magnesium orthotellurate (R3) by DFT-HSE06 -> calculated minimum direct energy gap 5.23 eV
PdS6Cl2 (P2_1/c) by DFT-HSE06 -> calculated minimum direct energy gap 2.99 eV
Ba3GeO5 (P4/ncc) by DFT-HSE06 -> calculated minimum direct energy gap 4.68 eV
YCuTe2 (P3m1) by DFT-HSE06 -> calculated minimum direct energy gap 2.13 eV